DFT results

VKCs2Cl6 in No. 225 was studied in GGA-PBEsol (remark: doubtful: the average over energy may be far from the value at the Fermi level itself, and can even change the other way), where its D(E) averaged from about 0.4 eV below to about 0.4 eV above E_F equals 0.412 states/eV per atom.

A neutral Ru vacancy (VRu) (site 1 of 2) in Ru2BiScO6 in No. 146 (30-site supercell) was studied in HSE (remark: doubtful: the average over energy may be far from the value at the Fermi level itself, and can even change the other way), where its D(E) averaged from about 0.4 eV below to about 0.4 eV above E_F equals 0.404 states/eV per atom.

Within r²SCAN, AuPt4Sc in No. 216 is found to have a D(E) averaged from about 0.4 eV below to about 0.4 eV above E_F of 0.543 states/eV per atom, a modulus of rigidity (Hill average) of 76.01 GPa, a polycrystalline Young's modulus (Hill) of 202.7 GPa, an elastic tensor component C11 of 280.0 GPa, an elastic tensor component C12 of 164.3 GPa and an elastic tensor component C44 of 91.23 GPa.

Within r²SCAN, a Co atom occupying a Cu lattice site (CoCu) in CuY2Mg3 in No. 166 (substituted fraction x = 1/4) is found to have a D(E) averaged from about 0.4 eV below to about 0.4 eV above E_F of 0.851 states/eV per atom.